Simulation summary

Task: estimate the ωB97M-V/C-PCM//B3LYP-D4 result for the formation of Si(CH3)3(NH2) and SiH3(OH) from Si(CH3)3(OSiH3) and NH3 in aqueous solution (solutes in molecular (undissociated) form, 1 M in pure water, implicit solvation only) (remark: checked against only a few measurements).
Answer: Gibbs free energy of reaction at 25 °C 63.9 kJ/mol

Task: estimate the LC-ωPBE-D3(BJ)/SMD//B3LYP-D4 result for the formation of SiF(GeH3)(OSiH3)2 and GeH4 from HF and Si(GeH3)2(OSiH3)2 in aqueous solution (solutes in molecular (undissociated) form, 1 M in pure water, implicit solvation only) (remark: checked against only a few measurements; the continuum hydrates HF too weakly).
Answer: Gibbs free energy of reaction at 25 °C -134.3 kJ/mol